First-principles data

Crystal, Space group, Case, Theory, Remark, Result
orthorhombic Sn₃HfF₁₀, No. 47, at 9 GPa, GGA-PBE, doubtful, hole mass (harmonic mean over directions) 2.042 m_e
monoclinic ordered Sn₀.₁₂₅Si₀.₈₇₅C, No. 6, +6.75% shear strain between [010] and [001], DFT-LDA, -, hole mass (harmonic mean over directions) 0.678 m_e; energy relative to the unstrained cell 22.71 meV/atom; shear stress 10.04 GPa
rhombohedral Mg₂Ge₂N₃Cl₃, No. 146, -, GGA-PBEsol, -, hole mass (harmonic mean over directions) 1.316 m_e
orthorhombic CsCu₂Br₃, No. 63, +1% uniaxial strain along [010], GLLB-SC, -, hole mass (harmonic mean over directions) 1.640 m_e
orthorhombic ordered Ga₀.₅Al₀.₅P₀.₇₅As₀.₂₅, No. 38, +1.8% shear strain between [001] and [010], GGA-PBEsol, -, hole mass (harmonic mean over directions) 0.244 m_e; energy relative to the unstrained cell 1.276 meV/atom; shear stress 1.085 GPa
tetragonal HgZnSiSe₂S₂, No. 81, -, mBJ, -, hole mass (harmonic mean over directions) 0.646 m_e
orthorhombic ordered Sr₀.₅Ca₀.₅ZrO₃, No. 65, -, GGA-PBE, -, hole mass (harmonic mean over directions) 1.288 m_e; shear modulus (Hill average) 89.28 GPa; Young's modulus (Hill average) 222.4 GPa; Poisson's ratio (Hill average) 0.246; longitudinal speed of sound in a polycrystal 7.373 km/s
Al2PSb, R3m, at 4 GPa, GGA-PBEsol, doubtful: the gap is so narrow that the bands may be inverted, hole mass (harmonic mean over directions) 0.233 m_e
TiBrCl, Imma, -, GGA-PBE, doubtful, hole mass (harmonic mean over directions) 3.130 m_e
tetragonal ordered Hf₀.₇₅Zr₀.₂₅O₂, No. 115, -3% biaxial strain in the (001) plane, GGA-PBE, doubtful, hole mass (harmonic mean over directions) 1.192 m_e
YSc2InN4, P2/m, +1% uniaxial strain along [001], r²SCAN, -, "hole mass (harmonic mean over directions) 0.443 m_e; energy relative to the unstrained cell 1.194 meV/atom; uniaxial stress, positive in tension 3.159 GPa"
monoclinic ordered AlP₀.₂₅Sb₀.₅As₀.₂₅, No. 6, -, GGA-PBEsol, -, hole mass (harmonic mean over directions) 0.320 m_e; shear modulus (Hill average) 34.57 GPa; Young's modulus (Hill average) 87.95 GPa; Poisson's ratio (Hill average) 0.272; Vickers hardness (empirical estimate) 5.220 GPa